{"compound": "NaZnTeH", "space_group": "#166", "method": "PBEsol", "mean electron mass [electron masses]": 0.30}
{"compound": "NaLi₂LaP₂", "space_group": "#164", "method": "LDA", "mean electron mass [electron masses]": 0.39}
{"compound": "SnZnTe₂", "space_group": "#160", "method": "HSE06", "mean electron mass [electron masses]": 0.26}
{"compound": "KLuPo₂", "space_group": "#194", "method": "r2SCAN", "mean electron mass [electron masses]": 0.46}
{"compound": "Li2MgSnS4", "space_group": "P2/m", "method": "HISS", "mean electron mass [electron masses]": 0.42}
{"compound": "RbKZnO₂", "space_group": "#107", "method": "revTPSS", "mean electron mass [electron masses]": 0.58}
{"compound": "BeZn₄Te₅", "space_group": "#160", "method": "r2SCAN", "mean electron mass [electron masses]": 0.13}
{"compound": "LiGaSe2", "space_group": "I-42d", "method": "rSCAN", "mean electron mass [electron masses]": 0.27}